The (B$_\text{Si}$–Au$_\text{Si}$) defect complex in diamond cubic silicon in Fd$\bar{3}$m, #227 (charge 0, spin 1, about C1 symmetry, nucleus: Si with 4 Si at 2.35 to 2.39 Å, 3.6 Å from the atom with the most spin, mean of 2 alike) was studied in hybrid DFT (HSE06) (remark: the ground state is unsure; the isotropic part lacks core polarization), where its ²⁹Si isotropic hyperfine coupling constant equals -21.0 MHz and its ²⁹Si anisotropic HFCC A$_{aniso}$ (A∥ = A$_{iso}$ + 2A_aniso) equals -3.38 MHz.